compound & space group & functional & r2SCAN phonon thermal conductivity in the a direction at 300 K from Boltzmann transport theory [W/(m K)] & lattice thermal conductivity along the b axis at 300 K (BTE, r2SCAN) [W/(m K)] & c-axis lattice thermal conductivity at 300 K from the Boltzmann transport equation with r2SCAN [W/(m K)] & thermal-conductivity-weighted median phonon mean free path at 300 K from r2SCAN BTE calculations [nm] & average LTC at 300 K excluding isotope scattering, from r2SCAN Boltzmann transport calculations [W/(m K)] & 4ph scattering rate Γ_4ph normalised by the total rate for heat-carrying modes at 300 K (BTE with r2SCAN force constants) [%] \\
\hline
MgZrO3 & R3c, #161 & r²SCAN & 10.27 & 10.27 & 11.26 & 50.5 & 10.75 & 3.3 \\